Computed values

C15H11FN2O3S (P-1) by r²SCAN+rVV10 → m*$_{DOS}$ (electrons) 5.8 m0, effective conduction band density of states (300 K) 3.5e+20 cm^-3, ΔE to next CB 0.11 eV, valence-band hole effective mass 26 m0, valence-band density-of-states effective mass 12 m0, effective valence band density of states (300 K) 1e+21 cm^-3
YbTaF7 (P21/m) by r²SCAN → electron occupation of the 5d subshell per ytterbium atom 0.6, VBM-referenced center of mass of the occupied Yb 5d partial DOS -8.65 eV, electron occupation of the 4f subshell per ytterbium atom 13.8, VBM-referenced center of mass of the occupied Yb 4f partial DOS -0.04 eV, electron occupation of the 5d subshell per tantalum atom 2.1, VBM-referenced center of mass of the occupied Ta 5d partial DOS -9.51 eV